Compound & Case & Functional & Nearest-neighbor Ti-As distance (charge state +1) [angstrom] & Magnitude of the Ti displacement from its lattice site for defect charge +1 [angstrom] & Nearest-neighbor Ti-As distance (charge state 0) [angstrom] & Magnitude of the Ti displacement from its lattice site for defect charge 0 [angstrom] & Nearest-neighbor Ti-As distance (charge state -1) [angstrom] & Magnitude of the Ti displacement from its lattice site for defect charge -1 [angstrom] \\
\hline
CuAu-I AlGaAs₂ & Ti replacing Al (TiAl), chemically ordered alloy & DD-RSH-CAM & 2.46 & 0.02 & 2.52 & 0.02 & 2.56 & 0.01 \\